Simulation summary

V/Ru(0001) (single adatom) was studied in transition-state theory on RPBE with r2SCAN+rVV10's prefactor (remark: the same calculation in r2SCAN+rVV10 missed its lab check on barriers), where its hopping rate per path in the easiest direction at 25 °C equals 190000 s⁻¹, its hopping rate per path in the easiest direction at 100 °C equals 6e+06 s⁻¹, its hopping rate per path in the easiest direction at 250 °C equals 3e+08 s⁻¹ and its hopping rate per path in the easiest direction at 400 °C equals 2.7e+09 s⁻¹.

Within transition-state theory on PBEsol with r2SCAN+rVV10's prefactor, a single Pb adatom on Rh(100) (remark: the same calculation in r2SCAN+rVV10 missed its lab check on barriers) is found to have a hopping rate per path in the easiest direction at 25 °C of 630 s⁻¹, a hopping rate per path in the easiest direction at 100 °C of 49000 s⁻¹, a hopping rate per path in the easiest direction at 250 °C of 7e+06 s⁻¹ and a hopping rate per path in the easiest direction at 400 °C of 1.1e+08 s⁻¹.